First-principles data

Measurements on CaO (Fm-3m) find a density of 3.37 g/cm³ (298 K) and a cohesive energy of 254 kcal/mol (six-coordinate structure). According to r2SCAN+rVV10, cubic CaO (space group F4̄3m) has a calculated density of 2.65 g cm⁻³ and a cohesive energy of 5.53 eV atom⁻¹.
Measurements on CuGaTe2 (I-42d) find a density of 5.99 g/cm³ (chalcopyrite) and a cohesive energy of 3.239 eV per atom (heat of atomization). At the r2SCAN+rVV10 level, chalcopyrite CuGaTe₂ (space group I4̄2d) shows a calculated density of 5.99 g cm⁻³, an energy relative to competing phases of -33 meV per atom and a cohesive energy of 3.36 eV atom⁻¹.
When Na2SnS3 (α (low-temperature), monoclinic, C2/c) is measured, the density is 3.43 g/cm³ (calculated from X-ray cell). According to r2SCAN+rVV10, Na2SnS3 (space group C2/m) has a calculated density of 3.46 g cm⁻³ and a cohesive energy of 3.55 eV atom⁻¹.
In experiments on YAl (Cmcm), the density is 3.921 g/cm³ (X-ray density). According to DFT-r2SCAN, cubic YAl (space group Pm3̄m) has a calculated density of 4.12 g cm⁻³, an energy relative to competing phases of 41 meV per atom, a cohesive energy of 4.29 eV atom⁻¹ and a Fermi-level density of states of 0.32 per eV per atom.
Experimentally, RbPb2Cl5 (monoclinic, P21/c) has a density of 5.041 g/cm³. According to r2SCAN+rVV10, tetragonal RbPb₂Cl₅ (space group I4/mcm) has a calculated density of 5.06 g cm⁻³, an energy relative to competing phases of 6 meV per atom and a cohesive energy of 3.39 eV atom⁻¹.
At the r2SCAN+rVV10 level, Ba3WO3N2 (space group Cc) shows a calculated density of 6.80 g cm⁻³, an energy relative to competing phases of -30 meV per atom and a cohesive energy of 5.92 eV atom⁻¹.
According to r2SCAN+rVV10, PbBiAsTe (space group P4/mmm) has a calculated density of 8.54 g cm⁻³, an energy relative to competing phases of 187 meV per atom, a cohesive energy of 2.88 eV atom⁻¹ and a Fermi-level density of states of 0.12 per eV per atom.
According to r2SCAN+rVV10, cubic NaPaXe₂Cl₆ (space group Fm3̄m) has a calculated density of 3.73 g cm⁻³ and a cohesive energy of 3.34 eV atom⁻¹.
At the r2SCAN+rVV10 level, PtGaO2 (space group R-3m) shows a calculated density of 11.11 g cm⁻³, an energy relative to competing phases of 30 meV per atom, a cohesive energy of 5.16 eV atom⁻¹ and a Fermi-level density of states of 0.12 per eV per atom.
At the r2SCAN+rVV10 level, orthorhombic LiInSiSe₄ (space group P222₁) shows a calculated density of 4.26 g cm⁻³, an energy relative to competing phases of 96 meV per atom and a cohesive energy of 3.56 eV atom⁻¹.
According to DFT-r2SCAN, Cs2LiAlF6 (space group R-3m) has a calculated density of 4.46 g cm⁻³, an energy relative to competing phases of 20 meV per atom and a cohesive energy of 4.62 eV atom⁻¹.
According to DFT-r2SCAN, tetragonal MoGeSi (space group P4/nmm) has a calculated density of 7.66 g cm⁻³, an energy relative to competing phases of 41 meV per atom, a cohesive energy of 5.00 eV atom⁻¹ and a Fermi-level density of states of 0.08 per eV per atom.
According to r2SCAN+rVV10, hexagonal CaCuSb (space group P6₃/mmc) has a calculated density of 5.43 g cm⁻³, an energy relative to competing phases of -58 meV per atom and a cohesive energy of 3.83 eV atom⁻¹.
According to DFT-r2SCAN, monoclinic AuAsI₄ (space group C2) has a calculated density of 5.35 g cm⁻³ and a cohesive energy of 2.01 eV atom⁻¹.
According to DFT-PBE, trigonal Zr₂SbI₂ (space group P3̄m1) has a calculated density of 5.46 g cm⁻³, an energy relative to competing phases of 139 meV per atom, a cohesive energy of 4.25 eV atom⁻¹ and a Fermi-level density of states of 0.43 per eV per atom.
According to r2SCAN+rVV10, orthorhombic Zn(OH)F (space group Pnma) has a calculated density of 4.59 g cm⁻³, an energy relative to competing phases of 28 meV per atom and a cohesive energy of 3.76 eV atom⁻¹.
In the lab, LiBeP (anti-PbFCl type, P4/nmm) shows a density of 1.98 g/cm³. At the DFT-PBEsol level, hexagonal LiBeP (space group P6₃mc) shows a calculated density of 2.21 g cm⁻³.
According to r2SCAN+rVV10, orthorhombic (ClO₂)SbF₆ (space group Cmm2) has a calculated density of 3.56 g cm⁻³, an energy relative to competing phases of -23 meV per atom and a cohesive energy of 3.17 eV atom⁻¹.
According to DFT-r2SCAN, Ag3O4 (space group P21/c) has a calculated density of 7.04 g cm⁻³, an energy relative to competing phases of 45 meV per atom, a cohesive energy of 2.95 eV atom⁻¹ and a Fermi-level density of states of 0.38 per eV per atom.
At the r2SCAN+rVV10 level, trigonal CsTlSO₄ (space group P3̄m1) shows a calculated density of 5.57 g cm⁻³, an energy relative to competing phases of 39 meV per atom and a cohesive energy of 4.23 eV atom⁻¹.
At the r2SCAN+rVV10 level, α-ZrNCl shows a calculated density of 3.96 g cm⁻³, an energy relative to competing phases of 59 meV per atom and a cohesive energy of 6.16 eV atom⁻¹.
According to DFT-r2SCAN, β-Zr₂O(PO₄)₂ has a calculated density of 3.73 g cm⁻³, an energy relative to competing phases of -26 meV per atom and a cohesive energy of 6.45 eV atom⁻¹.
According to DFT-r2SCAN, Na3Sm2(BO3)3 (space group Amm2) has a calculated density of 4.61 g cm⁻³ and an energy relative to competing phases of -4 meV per atom.
At the r2SCAN+rVV10 level, tetragonal Li₄LaAsI₄ (space group I4/mmm) shows a calculated density of 4.01 g cm⁻³, an energy relative to competing phases of 205 meV per atom and a cohesive energy of 3.21 eV atom⁻¹.
According to DFT-r2SCAN, tetragonal LiSr₂(BO₃)F₂ (space group P4̄2₁m) has a calculated density of 4.21 g cm⁻³, an energy relative to competing phases of 64 meV per atom and a cohesive energy of 5.66 eV atom⁻¹.
At the DFT-r2SCAN level, wurtzite-derived Zn₃WN₄ shows a calculated density of 7.43 g cm⁻³, an energy relative to competing phases of -188 meV per atom and a cohesive energy of 4.36 eV atom⁻¹.
Experiment gives CaTiSiO5 (C2/c) a density of 3.5 g/cm³ (titanite). According to DFT-r2SCAN, sphene (CaTiSiO₅) (space group C2/c) has a calculated density of 3.54 g cm⁻³, an energy relative to competing phases of -28 meV per atom and a cohesive energy of 6.53 eV atom⁻¹.
According to DFT-r2SCAN, cubic AuSnSe (space group P2₁3) has a calculated density of 9.20 g cm⁻³, an energy relative to competing phases of 35 meV per atom, a cohesive energy of 3.34 eV atom⁻¹ and a Fermi-level density of states of 0.23 per eV per atom.
According to DFT-r2SCAN, orthorhombic PdB (space group Cmcm) has a calculated density of 9.34 g cm⁻³, a cohesive energy of 5.16 eV atom⁻¹ and a Fermi-level density of states of 0.353 per eV per atom.
According to DFT-r2SCAN, hexagonal Ni₃ZnInGe (space group P6̄m2) (ISPIN = 1) has a calculated density of 8.09 g cm⁻³, a cohesive energy of 3.85 eV atom⁻¹ and a Fermi-level density of states of 0.478 per eV per atom.
According to DFT-r2SCAN, orthorhombic KBaNiGe (space group Cmcm) has a calculated density of 3.30 g cm⁻³, a cohesive energy of 3.22 eV atom⁻¹ and a Fermi-level density of states of 0.689 per eV per atom.
According to DFT-r2SCAN, tetragonal YRh₂Zn (space group P4/mmm) has a calculated density of 9.19 g cm⁻³, an energy relative to competing phases of 14 meV per atom, a cohesive energy of 4.79 eV atom⁻¹ and a Fermi-level density of states of 0.38 per eV per atom.